Calculated properties

Task: estimate the r²SCAN ΔSCF on r²SCAN+rVV10 geometries result for a surface Hf atom (bonded to 6 O, and to N of the adsorbate; 1.8 Å below the adsorbate-free surface's top heavy atom) beside intact adsorbed NMe3 on hydroxylated m-HfO₂(1̄11) with terminal and bridging OH coverages of 2.3 and 2.3 nm⁻² (surface coverage 0.76 nm⁻²) (remark: its lab check passed, but had no case like this; its calibration, in a metal, may not carry over; less sure for a transition metal in a compound).
Answer: Hf 4f7/2 core-level binding energy (CLBE, from the surface's pre-adsorption vacuum level, aligned to one measured peak) 21.19 eV